Computed values

Calculations on CsBe₂BO₃F₂ (R32) with DFT-r2SCAN yield a mean Cs Bader volume of 35.9 Å3, a mean Be Bader volume of 1.4 Å3, a mean B Bader volume of 1.7 Å3, a mean O Bader volume of 15.5 Å3 and a mean F Bader volume of 16.7 Å3.
Calculations on Nb₈Fe₃MnO₂₄ (P1) with r²SCAN+U yield a mean Mn Bader volume of 9.6 Å3, a mean Fe Bader volume of 9.4 Å3, a mean Nb Bader volume of 9.3 Å3 and a mean O Bader volume of 12.8 Å3.